We ran r²SCAN on HSE06 geometries on B_C–Si_C in cubic diamond (carbon) (charge 0, spin 1/2, about C3v symmetry, nucleus: C with 3 C at 1.53 to 1.55 Å and 1 B at 1.54 Å, 1.54 Å from the atom with the most spin, mean of 3 alike) (remark: in a test radical the isotropic part was over 25% off the all-electron value) and found that its A_iso(¹³C) is 1.85 MHz and its b(¹³C) (where A∥ = a + 2b) is 5.51 MHz.
When the complex formed by vanadium substituting for Si and a Si vacancy defect in 4H-silicon carbide (4H polytype, charge -1, spin 1, on the hexagonal site of Si and the quasi-cubic site of Si, about Cs symmetry, nucleus: C with 1 V at 1.77 Å and 2 Si at 1.84 Å, 3.41 Å from the atom with the most spin) is calculated with HSE06, the A_iso(¹³C) is 6.17 MHz, the b(¹³C) (where A∥ = a + 2b) is 3.96 MHz, the Voronoi spin population of the atom is 0.087 electrons, the net s-electron spin within the atom's projector augmented-wave sphere is 0.003 electrons and the p-projected spin magnetization within the atom's PAW sphere is 0.046 electrons.